| compound | case | functional | remark | lower limit of log10 of the uptake-rate ratio W(110)/SiO2 at 150 °C | lower limit of log10 of the uptake-rate ratio W(110)/SiO2 at 250 °C | lower limit of log10 of the uptake-rate ratio W(110)/SiO2 at 350 °C | upper end of the range of log10(rate on W(110) / rate on SiO2) for uptake at 150 °C | upper end of the range of log10(rate on W(110) / rate on SiO2) for uptake at 250 °C | upper end of the range of log10(rate on W(110) / rate on SiO2) for uptake at 350 °C |
|---|---|---|---|---|---|---|---|---|---|
| clean W(110) surface versus an a-SiO2 surface with 4.1 OH groups per nm² | initial uptake of trimethylaluminium after the inhibitor bis(dimethylamino)dimethylsilane (100 Pa; a full layer wherever it stays), precursor supplied at 10 Pa | transition-state theory on optB88-vdW//r2SCAN+rVV10 (no better than guessing on published processes) | r2SCAN+rVV10 missed its lab check on sticking probabilities; first steps on ideal surfaces, not a film's selectivity; one patch of a glass that a learned potential made; the limits are for a further step that takes 1 s or no time; the slab has a lower form; this approach missed its lab check on selectivity; uptake on SiO2 is rough; uptake on W(110) is rough | -12.6 | -5.9 | -5.0 | 4.9 | 4.0 | 3.3 |